Computed values

Q: What does GGA-PBEsol give for the Ag solute atom at the (111) surface of cubic Co (#225) (unreconstructed, with the B step (close-packed, with a triangular microfacet), on the vicinal (332) surface with terraces 11.3 Å wide, one Ag per 7.3 Å of step, with Ag in place of a top-layer Co atom at the step's foot)?
A: The Ag site moment, m(Ag) is 0.0 Bohr magnetons.